First-principles data

Q: What does DFT (PBE) give for SnZnCa₈O₁₀ (R3̄m)?
A: The cell volume per atom is 14.0 Å³ per atom.

Task: estimate the AM05 result for Ga₆N₅P (P3m1).
Answer: electronic DOS in a window of about ±0.4 eV centered on the Fermi energy 0.047 states/eV per atom

Q: What does EAM (force field) give for CoNi2Pd2 (R3m) (remark: without LO-TO splitting)?
A: The highest-frequency Γ mode without LO–TO splitting is 273 cm^-1.

Q: What does DFT-LDA give for PbZnSSe (Amm2)?
A: The cell volume per atom is 21.8 Å³ per atom.

Task: estimate the DFT (PBEsol) result for Ni₄Pd₂PtFe (Pmm2) (under biaxial strain of +0.5% in the (010) plane).
Answer: cell volume per atom 12.3 Å³ per atom

Q: What does DFT (PBE) give for GdCuZn (Imm2)?
A: The cell volume per atom is 19.5 Å³ per atom.

Task: estimate the DFT (PBEsol) result for Na4BaS2I2 (P4/mmm).
Answer: lattice constant a 5.093 Å, lattice constant c 11.67 Å, ρ 3.002 g/cm3 and mean NN distance 2.872 Å

Q: What does DFT (PBEsol) give for SnCd₂Se₂Te (Imm2)?
A: The electronic DOS in a window of about ±0.2 eV centered on the Fermi energy is 0.230 states/eV per atom.